Computed values

crystal	theory	closest Ir contact distance at the base of the step [Å]	q_Bader at the step foot [e]	Hirshfeld spin moment, absolute value, at the step's foot [Bohr magnetons]
individual Ti adatom at the Ir(111) B-step with triangular microfacets	r2SCAN+rVV10	2.43	1.45	0.00